unfunctionalized (10-10) face of ZnO in the wurtzite structure, surface O atom (bonded to 3 Zn, and to Hf of the adsorbate; level with the adsorbate-free surface's top heavy atom) beside the adsorbed product of the step Hf(NEtMe)4 → Hf(NEtMe)3* + NEtMe*, adsorbate coverage of 0.75 per nm²
functional: r²SCAN+rVV10
remark: the product may have lower forms
shortest bond length O-Zn: 1.95 Å
longest bond length O-Zn: 2.03 Å
bond length O-Hf (to the adsorbate): 2.12 Å